DFT results

Within the study of a defect in DD-RSH-CAM (on r2SCAN+rVV10's structures), interstitial H in Sr2P2Se6 (P21/c) is found to have a defect's donor level by DD-RSH-CAM, below the conduction-band bottom of 1.67 eV, a defect's acceptor level by DD-RSH-CAM, above the valence-band top of 1.99 eV and a defect's deepest level by DD-RSH-CAM, from the nearer band edge of 1.67 eV.
Within r2SCAN+rVV10, Pd3Ac2Ba (Cmcm) is found to have a volume of 29 Å³ per atom.